Computed values

orthorhombic GaAl5As6 in Pmm2 was studied in GFN1-xTB (tight binding), where its volume equals 22.0 Å³/atom.